DFT results

ωB97X-D3(BJ) predicts that the transition state of the gas-phase protolysis MoHCp(CO)3 + HCl → MoHCl(CO)3 + CpH (singlet path) has a Mo-C distance (breaking bond) of 2.38 Å, a Mo-C Mayer bond order (breaking bond) of 1.16, a H-Cl distance (breaking bond) of 1.35 Å, a H-Cl Mayer bond order (breaking bond) of 0.76, a Mo-Cl distance (forming bond) of 2.70 Å and a Mo-Cl Mayer bond order (forming bond) of 0.39.